Cd2Ta2O7 in Fd-3m | Boltzmann equation in r2SCAN | wave-like tunneling fraction of the lattice thermal conductivity at 300 K from the Boltzmann transport equation with r2SCAN 44.00 % | max-to-min anisotropy ratio of the phonon thermal conductivity at 300 K from r²SCAN BTE calculations 1.00 | lattice thermal conductivity along the least conductive direction at 300 K (r2SCAN) 2.00 W/m·K | mean relative phonon linewidth at 300 K (BTE, r2SCAN) 6.00 % | r2SCAN BTE lattice thermal conductivity at 300 K, averaged over x, y and z 2.00 W/m·K
Cu2CdGeTe2S2 in C2, (001) surface | DFT-r2SCAN | γ_surf 0.4 J/m²
YZrSn(001) surface in P4/nmm | DFT-r2SCAN | γ_surf 0.7 J/m²
Ag2ZnO4 in I41/amd | r2SCAN+U | ΔEf -0.5 eV atom⁻¹
olivine LiScGeO4 | Boltzmann equation in r2SCAN+U | mean phonon Γ/ω at 300 K (r2SCAN+U BTE) 12.43 %
Ag2HgSiSe2S2 in Pmn21 | an independent-particle absorption spectrum (r2SCAN+rVV10, shifted to HSE06's gap) | theoretical absorption onset relative to the band gap 0.43 eV | refractive-index anisotropy at 589 nm 0.333 | refractive index at 589 nm 2.92
Hg2Nb2O7 in Fd-3m | DFT-HSE06 | net magnetic moment μ 0.0 Bohr magnetons per atom
Na3PO4 (trisodium phosphate) in Pmn21 | DFT-r2SCAN | static dielectric constant κ 4
KTa3S6 in P-62m | DFT-r2SCAN | polarization contrast in reflectance at 555 nm 6 points
MgSb in P4/nmm | DFT-r2SCAN | ΔEf -0.2 eV atom⁻¹
Ga2TeSe2 in I41md | rev-vdW-DF2 | theoretical density 4.90 g/cm3 | energy relative to competing phases -1 meV/atom
PrPd2Ga(100) surface in Pnma | DFT-r2SCAN | γ_surf 1.3 J/m²
Cu6TaNbTe8(102) surface in P-4m2 | r2SCAN+rVV10 (remark: perhaps lowered by a distortion) | γ_surf 0.7 J/m²
K4Fe2O5(100) surface in P21/c | DFT-r2SCAN | ionisation energy 3.0 eV
NaMnTiTe4(102) surface in Pm | DFT-r2SCAN | γ_surf 0.2 J/m²
Mg3HgO4 in Pm-3m | r2SCAN+rVV10 | ΔEf -2.1 eV atom⁻¹
CdZn2O3 in Cc | DFT-r2SCAN | theoretical density 6.15 g/cm3 | energy relative to competing phases 47 meV/atom | E_coh per atom 3.55 eV atom⁻¹
TiTa2Nb2 in R-3m | DFT-r2SCAN | ΔEf 0.0 eV atom⁻¹
cubic perovskite barium metasilicate in Pm-3m | DFT-r2SCAN | electron density-of-states effective mass 0.26 mₑ | density of states effective mass of holes mdh 6.87 mₑ | smallest splitting between the lowest and next conduction bands near the conduction band minimum 3.93 eV | electron effective mass in the lightest direction 0.26 mₑ | largest principal value of the conduction-band effective mass tensor 0.26 mₑ | magnitude of the exchange splitting of the conduction band edge 0.00 eV
Mg2Pt4Al3 in Cmce, without spin polarization | DFT-r2SCAN | volume 16 Å³/atom
Ni3PtGa4(11-20) surface in R3, without spin polarization | DFT-r2SCAN | γ_surf 1.6 J/m²
Ti3AlC2 in P63/mmc | anisotropic Eliashberg theory in r2SCAN | anisotropic Migdal–Eliashberg critical temperature Tc calculated with r²SCAN 0.0 K
BaCu2Ga in R-3m | DFT-r2SCAN | volume 22 Å³/atom
AgZn2GaSe4 in I-42m | the study of doping limits (r2SCAN, against HSE06's band edges) | p-type Fermi level limit above Ev 0.39 eV | depth of the n-type pinning level below the bottom of the conduction band 0.43 eV
AgHgTeCl in Pbam | r2SCAN+rVV10 | net magnetic moment μ 0.0 Bohr magnetons per atom
Fe3PaO8 in Cmmm | r2SCAN+U, with HSE06's ε∞ | static dielectric constant κ 25
Zn2SnSiN4 in Pmn21 | DFT-r2SCAN | modulus of rigidity (G) 93 GPa | Young's modulus E 237 GPa
CaNiAs2O7 in P-1 | r2SCAN+U | maximum atomic magnetic moment μ_max 1.72 μ_B | magnetisation μ0M 0.00 T | energy change from FM to the most stable non-FM ordering -3 meV per magnetic atom
Ba5Bi3O in Fmmm, (110) surface | DFT-r2SCAN | γ_surf 0.5 J/m²
Zn2Sn2SbP3 in P2221 | DFT-r2SCAN | net magnetic moment μ 0.0 Bohr magnetons per atom
CaGaSn(10-14) surface in P63/mmc | r2SCAN+rVV10 | γ_surf 0.8 J/m²
Ge2SeS2 in Cc | r2SCAN+rVV10 | volume 28 Å³/atom